First-principles data

formula, symmetry, case, method, remark, result
rhombohedral LaFe3B4O12, No. 155, "neutral iron monovacancy, supercell size: 40 atoms", LDA, not the ground state, calculated ε(lowest unoccupied) − ε(highest occupied) 0.059 eV
rhombohedral boron nitride, -, "neutral boron-on-nitrogen antisite defect, supercell size: 64 atoms", DD-r2SCANH, -, calculated ε(lowest unoccupied) − ε(highest occupied) 3.565 eV
orthorhombic copper selenophosphate, No. 31, "zirconium on the copper site (site 1 of 2), 1/12 substitution", HSE, -, calculated ε(lowest unoccupied) − ε(highest occupied) 0.000 eV
rhombohedral InGa5BAs7, No. 160, "tin on the indium site, 1/4 substitution", GGA-PBEsol, -, calculated ε(lowest unoccupied) − ε(highest occupied) 0.000 eV
Ta3CSe3, -, two-dimensional structure, GGA-PBEsol, -, calculated ε(lowest unoccupied) − ε(highest occupied) 0.000 eV
Cs6Tl3Ti3Br16Cl2, Cm, middle pair, HSE, -, calculated ε(lowest unoccupied) − ε(highest occupied) 2.630 eV; total magnetic moment per cell 3 Bohr magnetons; maximum local spin moment 0.914 Bohr magnetons
orthorhombic Si4CGe3, No. 25, "neutral silicon-on-germanium antisite defect (site 2 of 2), supercell size: 32 atoms", LDA, -, calculated ε(lowest unoccupied) − ε(highest occupied) 0.000 eV
rhombohedral TiTa3O6, No. 148, "neutral interstitial tantalum, supercell size: 40 atoms", GGA-PBEsol, -, calculated ε(lowest unoccupied) − ε(highest occupied) 0.000 eV
orthorhombic ScAgTiS4, No. 74, "gallium on the titanium site, 1/4 substitution", GGA-PBEsol, -, calculated ε(lowest unoccupied) − ε(highest occupied) 0.000 eV
monoclinic GeSi5, No. 9, "phosphorus on the silicon site (site 3 of 5), 1/60 substitution", HSE, -, calculated ε(lowest unoccupied) − ε(highest occupied) 0.000 eV
orthorhombic Y3TaO7, No. 63, "molybdenum on the tantalum site, 1/4 substitution", RS-DDH, -, calculated ε(lowest unoccupied) − ε(highest occupied) 2.742 eV; total magnetic moment per cell 1 Bohr magnetons; maximum local spin moment 0.611 Bohr magnetons
trigonal GeBi4Se7, No. 164, "tin on the bismuth site (site 2 of 2), 1/12 substitution", N12, -, calculated ε(lowest unoccupied) − ε(highest occupied) 0.000 eV
trigonal YTlGeBr6, No. 149, "neutral interstitial thallium, supercell size: 27 atoms", HSE, doubtful, calculated ε(lowest unoccupied) − ε(highest occupied) 0.627 eV
Sn7Ge6Si3, Pm, "In substituting for Sn (site 1 of 7), 1 in 14", HSE, -, calculated ε(lowest unoccupied) − ε(highest occupied) 0.000 eV
SnGe6Si, Pm, "In substituting for Sn, 1 in 4", r²SCAN, -, calculated ε(lowest unoccupied) − ε(highest occupied) 0.000 eV
triclinic Hg6Zn3TeS5Se3, No. 1, middle dopant pair, GGA-PBEsol, -, calculated ε(lowest unoccupied) − ε(highest occupied) 0.000 eV